DFT results

According to scalar-relativistic MP2, a two-atom system of uncharged Al and Ni in free space (lowest electronic state found, relative to the separate atoms) (remark: not checked against measurements) has an interaction energy (0.5 Å apart) of 719.6 eV, an interaction energy (0.6 Å apart) of 413.6 eV, an interaction energy (0.7 Å apart) of 249.1 eV, an interaction energy (0.8 Å apart) of 147.4 eV, an interaction energy (1 Å apart) of 50.36 eV and an interaction energy (1.1 Å apart) of 29.54 eV.
According to scalar-relativistic ωB97M-V, a two-atom system of uncharged Ne and As in free space (lowest electronic state found, relative to the separate atoms) (remark: not checked against measurements) has an interaction energy (1 Å apart) of 51.54 eV, an interaction energy (1.1 Å apart) of 32.02 eV, an interaction energy (1.2 Å apart) of 20.48 eV, an interaction energy (1.3 Å apart) of 13.52 eV, an interaction energy (1.4 Å apart) of 9.224 eV and an interaction energy (1.5 Å apart) of 6.520 eV.
At the scalar-relativistic PBE0 level, a two-atom system of uncharged C and In in free space (lowest electronic state found, relative to the separate atoms) (remark: not checked against measurements) shows an interaction energy (0.45 Å apart) of 843.6 eV, an interaction energy (0.5 Å apart) of 630.6 eV, an interaction energy (0.6 Å apart) of 354.5 eV, an interaction energy (0.7 Å apart) of 204.0 eV, an interaction energy (0.8 Å apart) of 122.2 eV and an interaction energy (0.9 Å apart) of 75.79 eV.
At the scalar-relativistic PBE0 level, a two-atom system of uncharged Ge and I in free space (lowest electronic state found, relative to the separate atoms) (remark: not checked against measurements) shows an interaction energy (0.7 Å apart) of 819.1 eV, an interaction energy (0.8 Å apart) of 498.8 eV, an interaction energy (0.9 Å apart) of 305.4 eV, an interaction energy (1 Å apart) of 191.6 eV, an interaction energy (1.1 Å apart) of 123.9 eV and an interaction energy (1.2 Å apart) of 81.89 eV.